First-principles data

CaC₂ (calcium carbide) (P1̄), initial space group P1̄, form 1; r²SCAN (remark: doubtful: it includes the strain energy of another functional's geometry); structural energy difference relative to the I4/mmm form: 0.23 meV per atom
Mg₂ZrCu intermetallic (Cmcm); HSE06 (remark: doubtful: it includes the strain energy of another functional's geometry); structural energy difference relative to the I4/mmm form: 87.47 meV per atom
Ag₂Zn₅Al intermetallic (Pbam); r²SCAN-L (remark: doubtful: it includes the strain energy of another functional's geometry); structural energy difference relative to the I4/mmm form: -4.31 meV per atom
Ir₃Au intermetallic (P4/mmm); RPA@r²SCAN; structural energy difference relative to the I4/mmm form: -142.2 meV per atom